Computed values

compound  space group  functional  volume [Å³ per atom]
TaVWRu  P4mm  optB88-vdW  15.3
Sr$_{2}$N$_{2}$Cl  #15  HSE06 hybrid DFT  20.0